- (2×1)-reconstructed Si(100) carrying one H on every dimer atom and 1.7 adsorbed HCl/nm², removal of one surface atom as SiH2(g), surface area of 1.18 nm² per cell: r2SCAN+rVV10 (remark: not checked against measurements; a rebuilt layer, which a real surface needn't reach; an upper bound) energy of removal at the most favourable site found, using surface ligands where any are needed 4.83 eV
- Mo(110)-(2×1)-O (0.5 ML, threefold hollow sites) after adsorption of 21.5 F atoms/nm², removal of one surface atom as MoO2F2(g), surface area of 1.12 nm² per cell: rev-vdW-DF2//r2SCAN+rVV10 (remark: not checked against measurements; a rebuilt layer, which a real surface needn't reach; an upper bound) energy of removal at the most favourable site found, using surface ligands where any are needed 4.70 eV
- initially bare TiN(100), after replacing 8.4 N per nm² by 3 F each, removal of one surface atom as TiF4(g), 0.71 nm² cell: RPBE//r2SCAN+rVV10 (remark: not checked against measurements; a rebuilt layer, which a real surface needn't reach; an upper bound) energy of removal at the most favourable site found, using surface ligands where any are needed 0.50 eV
- germanium (100) surface, initially bare with p(2×2) buckled dimers, with 1.6 × 10¹⁴ N atoms/cm² adsorbed, removal of one surface atom as Ge(g), surface area of 1.28 nm² per cell: HSE06//r2SCAN+rVV10 (remark: not checked against measurements; a rebuilt layer, which a real surface needn't reach; an upper bound) energy of removal at the most favourable site found, using surface ligands where any are needed 4.47 eV